{"compound": "Sr11Ca", "space_group": "P4/mmm", "system": "neutral missing Sr atom (site 2 of 5), 24-atom simulation cell", "method": "GGA-PBEsol", "density of states within about 0.4 eV of the Fermi level [states/eV per atom]": 1.347}
{"compound": "Ag12AlSn3", "space_group": "P4/mmm", "system": "Au substituting for Ag (site 1 of 5), 4.17% Au doping", "method": "r²SCAN", "density of states within about 0.4 eV of the Fermi level [states/eV per atom]": 0.286}
{"compound": "YIrGe", "space_group": "Pnma", "method": "optB88-vdW", "density of states within about 0.4 eV of the Fermi level [states/eV per atom]": 0.433}
{"compound": "Ti4Pd", "space_group": "I4/mmm", "system": "Nb substituting for Ti (next to 1 Pd and 13 Ti), on 1 of 20 sublattice sites", "method": "r²SCAN", "density of states within about 0.4 eV of the Fermi level [states/eV per atom]": 1.123}
{"compound": "GaB4P5", "space_group": "R3m", "method": "HSE", "remark": "doubtful: the average over energy may be far from the value at the Fermi level itself, and can even change the other way", "density of states within about 0.4 eV of the Fermi level [states/eV per atom]": 0.035}
{"compound": "HfZr2Ga2", "space_group": "P4/mbm", "system": "Zn substituting for Ga, on 1 of 12 sublattice sites", "method": "r2SCAN+SOC", "density of states within about 0.4 eV of the Fermi level [states/eV per atom]": 1.004}
{"compound": "Sr3Mg3Ga8", "space_group": "C2/m", "method": "HSE", "density of states within about 0.4 eV of the Fermi level [states/eV per atom]": 0.250}
{"compound": "Ba8RhAu4", "space_group": "R-3m", "system": "In substituting for Au (site 1 of 2), on 1 of 8 sublattice sites", "method": "SOGGA", "density of states within about 0.4 eV of the Fermi level [states/eV per atom]": 0.810}
{"compound": "SnSi5C3Ge3", "space_group": "Pmm2", "system": "neutral Sn-on-Si antisite (site 4 of 5), 48-atom cell", "method": "HSEsol", "density of states within about 0.4 eV of the Fermi level [states/eV per atom]": 0.052}
{"compound": "MgZrPtAg", "space_group": "F-43m", "system": "Ta substituting for Zr, on 1 of 8 sublattice sites", "method": "GGA-PBEsol", "density of states within about 0.4 eV of the Fermi level [states/eV per atom]": 0.609}
{"compound": "Ta2WMo8", "space_group": "C2/m", "method": "GGA-PBEsol", "density of states within about 0.4 eV of the Fermi level [states/eV per atom]": 0.514, "shear modulus (Hill average) [GPa]": 122.4, "Young's modulus (Hill average) [GPa]": 319.1, "Poisson's ratio (Hill average)": 0.304, "longitudinal speed of sound in a polycrystal [km/s]": 5.869, "transverse speed of sound in a polycrystal [km/s]": 3.116}
{"compound": "Y2AgAl8", "space_group": "P4/mmm", "system": "neutral Ag-on-Al antisite (site 3 of 3), 33-atom cell", "method": "mBEEF", "density of states within about 0.4 eV of the Fermi level [states/eV per atom]": 0.288}
{"compound": "Ru3Pt3Ag4Cu4", "space_group": "P-1", "method": "HSEsol", "density of states within about 0.4 eV of the Fermi level [states/eV per atom]": 0.481}
{"compound": "MoAl12", "space_group": "Im-3", "system": "Co substituting for Al, 4.17% Co doping", "method": "GGA-PBEsol", "density of states within about 0.4 eV of the Fermi level [states/eV per atom]": 0.488}
{"compound": "CoNiAl6", "space_group": "P-6m2", "system": "Zn substituting for Al (next to 3 Ni), 16.7% Zn doping", "method": "DFT-LDA", "density of states within about 0.4 eV of the Fermi level [states/eV per atom]": 0.214}
{"compound": "Mg2Sc2Ag3Zn", "space_group": "P-4m2", "system": "neutral missing Sc atom, 32-atom simulation cell", "method": "SG4", "density of states within about 0.4 eV of the Fermi level [states/eV per atom]": 0.616}
{"compound": "TaW3Mo4", "space_group": "Pmmm", "method": "rev-vdW-DF2", "density of states within about 0.4 eV of the Fermi level [states/eV per atom]": 0.477}
{"compound": "Rh2Ni2AsP", "space_group": "P4mm", "method": "r²SCAN", "remark": "doubtful: the average over energy may be far from the value at the Fermi level itself, and can even change the other way", "density of states within about 0.4 eV of the Fermi level [states/eV per atom]": 0.199}
{"compound": "Sc2ZrAl6", "space_group": "P6/mmm", "system": "neutral Al on the Sc site, 54-atom simulation cell", "method": "r2SCAN+D3(BJ)", "density of states within about 0.4 eV of the Fermi level [states/eV per atom]": 0.347}
{"compound": "NaCl-type LuS", "system": "Cl substituting for S, 25% Cl doping", "method": "HSE", "density of states within about 0.4 eV of the Fermi level [states/eV per atom]": 0.357}
{"compound": "Sn4Se4S", "space_group": "Cm", "method": "revTPSS", "density of states within about 0.4 eV of the Fermi level [states/eV per atom]": 0.438}
{"compound": "TiTe", "space_group": "P4/nmm", "system": "neutral Ti on the Te site, 32-atom simulation cell", "method": "HSE06+D3(BJ)", "density of states within about 0.4 eV of the Fermi level [states/eV per atom]": 0.480}
{"compound": "PdAuO2", "space_group": "P63/mmc", "system": "neutral Au on the Pd site, 32-atom simulation cell", "method": "GGA-PBEsol", "density of states within about 0.4 eV of the Fermi level [states/eV per atom]": 0.583}
{"compound": "HfTi3Ni3Si5", "space_group": "Pm", "method": "r2SCAN+SOC", "density of states within about 0.4 eV of the Fermi level [states/eV per atom]": 0.624}